compound & system & functional & remark & result \\
\hline
amorphous indium-gallium oxide (1:2 In:Ga) & O atom (bonded to 1 In and 2 Ga; 2.45 Å from the defect) at interstitial H (charge -1; as H on metal; nearest metals In at 1.8 Å, In at 2.0 Å, Ga at 2.7 Å, Ga at 2.9 Å and Ga at 3.0 Å) & r2SCAN meta-GGA & such values missed their lab check; a learned potential made the glass; usually not the lowest form at this charge; the sign means little, as η is near 1 & quadrupole coupling C_Q of ¹⁷O -4.19 MHz; field-gradient asymmetry η 0.98 \\
amorphous In-Ga-Zn oxide (In:Ga:Zn = 2:1:2) & O atom (bonded to 2 In and 1 Zn; 3.45 Å from the defect) at an O vacancy (charge 0; the missing O was bonded to 1 In, 1 Ga and 1 Zn; nearest metals Ga at 1.6 Å, In at 1.6 Å, Zn at 2.0 Å, In at 3.3 Å and Zn at 3.4 Å) & HSE06 on r2SCAN geometries & such values missed their lab check; a learned potential made the glass; the sign means little, as η is near 1 & quadrupole coupling C_Q of ¹⁷O -3.40 MHz \\
amorphous indium-zinc oxide (1:2 In:Zn) & O atom (bonded to 3 In and 1 Zn at 2.07 to 2.33 Å), defect-free, quenched sample 7 & LAK on r2SCAN geometries & such values missed their lab check; a learned potential made the glass & quadrupole coupling C_Q of ¹⁷O -1.32 MHz \\
amorphous gallium-zinc oxide (1:2 Ga:Zn) & O atom (bonded to 3 Ga at 1.86 to 1.91 Å), defect-free, quenched sample 4 & LAK on r2SCAN geometries & such values missed their lab check; a learned potential made the glass & quadrupole coupling C_Q of ¹⁷O 5.66 MHz \\
amorphous In-Ga-Zn-O (In:Ga:Zn = 1:2:1) & O atom (bonded to 2 In, 1 Ga and 1 Zn at 1.97 to 2.17 Å), defect-free, quenched sample 8 & LAK on r2SCAN geometries & such values missed their lab check; a learned potential made the glass & quadrupole coupling C_Q of ¹⁷O 2.33 MHz \\
amorphous indium-gallium oxide (2:1 In:Ga) & O atom (bonded to 4 In; 3.13 Å from the defect) at interstitial H (charge -1; as a hydroxyl; nearest metals Ga at 2.6 Å, In at 2.7 Å, In at 2.7 Å, In at 2.8 Å and Ga at 3.0 Å) & r2SCAN meta-GGA & such values missed their lab check; a learned potential made the glass; it may ionize in a larger cell; metals trap two of the electrons, and in HSE06 such forms are almost never as stable as charge +1 & quadrupole coupling C_Q of ¹⁷O 3.02 MHz; field-gradient asymmetry η 0.61 \\
amorphous In-Ga-Zn-O (In:Ga:Zn = 2:3:1) & O atom (bonded to 2 In and 2 Ga at 1.87 to 2.18 Å), defect-free, quenched sample 4 & LAK on r2SCAN geometries & such values missed their lab check; a learned potential made the glass & quadrupole coupling C_Q of ¹⁷O 1.96 MHz \\
amorphous In-Ga-Zn-O (In:Ga:Zn = 5:1:6) & O atom (bonded to 2 In and 2 Zn; 2.90 Å from the defect) at an O vacancy holding two H (charge 0; as two H on metals; the missing O was bonded to 1 In and 2 Zn; nearest metals Zn at 1.9 Å, In at 2.1 Å, Zn at 2.1 Å, Zn at 2.8 Å and Zn at 3.0 Å) & HSE06 on r2SCAN geometries & such values missed their lab check; a learned potential made the glass; includes a lasting rearrangement of the glass & quadrupole coupling C_Q of ¹⁷O 1.67 MHz \\